Simulation summary

1. Sr2Sb2O7 in Imma, temperature: 300, mass of: Sr, mass: 40.1: Boltzmann equation in the hybrid HSE06, with Sr's mass set to 40.1 orientationally averaged κ$_{ph}$ at T = 300 K from the BTE with HSE06 force constants and an artificial mass for one element 5.29 W/mK, lattice thermal conductivity along the most conductive direction at 300 K from the Boltzmann transport equation (HSE06, atomic mass of one element changed) 5.95 W/mK, smallest principal value of the HSE06 BTE lattice thermal conductivity tensor at 300 K with the mass of one element artificially altered 4.55 W/mK, κ$_{L}$,max/κ$_{L}$,min at 300 K (HSE06 phonon BTE, mass of one element altered) 1.31, mean lattice thermal conductivity κ$_{l}$ at 300 K from HSE06 Boltzmann transport, with all elements monoisotopic and one assigned a different mass 5.30 W/mK, average phonon linewidth-to-frequency ratio at 300 K from the HSE06 Boltzmann transport equation with the mass of one element altered 2.19 %
2. MgNiMn3O8 in R-3m, temperature: 300, mass of: Ni, mass: 200.0: Boltzmann equation in the hybrid HSE06, with Ni's mass set to 200 (remark: without scattering by spins) orientationally averaged κ$_{ph}$ at T = 300 K from the BTE with HSE06 force constants and an artificial mass for one element 13.72 W/mK, lattice thermal conductivity along the most conductive direction at 300 K from the Boltzmann transport equation (HSE06, atomic mass of one element changed) 16.29 W/mK, smallest principal value of the HSE06 BTE lattice thermal conductivity tensor at 300 K with the mass of one element artificially altered 8.58 W/mK, κ$_{L}$,max/κ$_{L}$,min at 300 K (HSE06 phonon BTE, mass of one element altered) 1.90, mean lattice thermal conductivity κ$_{l}$ at 300 K from HSE06 Boltzmann transport, with all elements monoisotopic and one assigned a different mass 14.09 W/mK, a-axis lattice thermal conductivity at 300 K (BTE, HSE06, atomic mass of one element modified) 16.29 W/mK